| crystal | symmetry | system | functional | remark | result |
|---|---|---|---|---|---|
| diamond-cubic Ge | Fd-3m | vacancy of Ge next to interstitial H, at the measured lattice, charge 0, spin 1/2, about Cs symmetry, nucleus: Ge with 3 Ge at 2.46 to 2.55 Å and 1 H at 2.72 Å, 3.57 Å from the atom with the most spin, mean of 2 alike | hybrid DFT (HSE06) | probably depends on the cell's size; sensitive to the k-mesh | net spin on the atom (in its Voronoi cell) 0.044 electrons; net s spin on the atom (in its PAW sphere) 0.009 electrons; net p spin on the atom (in its PAW sphere) 0.017 electrons; net d spin on the atom (in its PAW sphere) 0.002 electrons |
| magnesium oxide (MgO) | - | complex formed by B incorporated on the Mg sublattice and Sc incorporated on the Mg sublattice, charge +1, spin 1/2, about Cs symmetry, nucleus: O with 1 B at 1.53 Å and 5 Mg at 2.09 to 2.40 Å, 1.53 Å from the atom with the most spin, mean of 2 alike | DD-PBE0 on HSE06 geometries | - | isotropic ¹⁷O hyperfine coupling a -56.7 MHz; axial ¹⁷O hyperfine coupling b (A∥ = a + 2b) -6.29 MHz; quadrupole coupling eQVzz/h of ¹⁷O -4.31 MHz; net spin on the atom (in its Voronoi cell) 0.043 electrons |
| amorphous In-Ga-Zn oxide (In:Ga:Zn = 2:3:1) | - | O atom (bonded to 1 In and 2 Ga at 1.86 to 2.25 Å), defect-free, quenched sample 7 | HSE06 on r²SCAN geometries | such values missed their lab check; a learned potential made the glass; the sign means little, as η is near 1 | quadrupole coupling C_Q of ¹⁷O 4.50 MHz |
| gaseous Co(MeCp)(C4H6) | - | name: (butadiene)(methylcyclopentadienyl)cobalt | ωB97M-V//ωB97X-D3(BJ) | a ground state's spin is unsure | Co 3d share of the extra electron's orbital in the rearranged anion 91 %; C 2p share of the extra electron's orbital in the rearranged anion 7 %; root-mean-square radius of the extra electron's orbital in the rearranged anion 1.0 Å |
| bare Cu(111) slab | - | N atom (bonded to H, N and C, and to Cu of the surface) of intact adsorbed tBuNHNH2, coverage 1.14 per nm² | r²SCAN on r²SCAN+rVV10 geometries | - | Bader charge of N (ground state) -0.77 e; Bader charge of N (with the core hole, counting its charge) -0.90 e; adsorbate's gain of Bader electrons with the core hole (which overstates the charge transfer) 0.51 |
| alpha-aluminum oxide | R-3c | complex formed by Ga incorporated on the Al sublattice and the Cu interstitial, charge +2, spin 1/2, about C1 symmetry, nucleus: Cu with 6 O at 1.90 to 2.04 Å and 2 Al at 2.24 to 2.25 Å, part of the defect and with the most spin | DD-PBE0 on HSE06 geometries | transition-metal guests' couplings missed their lab check; the orbital term is left out, and may be large | axial ⁶³Cu hyperfine coupling b (A∥ = a + 2b) 287 MHz |
| non-crystalline In–Ga–Zn oxide with [In]:[Ga]:[Zn] = 10:1:1 | - | Ga atom (with a share of the trapped electrons; neighbours O at 1.85, 1.90 and 1.94 Å; nearest metal Ga at 2.67 Å; 1.68 Å from the defect) at an O vacancy (charge 0; the missing O was bonded to 2 Ga and 1 Zn; nearest metals Ga at 1.5 Å, Ga at 1.7 Å, Zn at 2.1 Å, Ga at 3.2 Å and In at 3.5 Å) | HSE06 on r²SCAN geometries | such values missed their lab check; a learned potential made the glass; it may ionize in a larger cell | quadrupole coupling C_Q of ⁷¹Ga 18.5 MHz; field-gradient asymmetry η 0.65 |
| rutile TiO2 | P42/mnm | Ir on Ti's site, charge +2, spin 3/2, about D2h symmetry, nucleus: Ir with 6 O at 1.89 to 1.94 Å, part of the defect and with the most spin | r²SCAN on HSE06 geometries | transition-metal guests' couplings missed their lab check; the orbital term is left out, and may be large; the isotropic part lacks core polarization; in a test radical the isotropic part was over 25% off the all-electron value | axial ¹⁹³Ir hyperfine coupling b (A∥ = a + 2b) -0.81 MHz |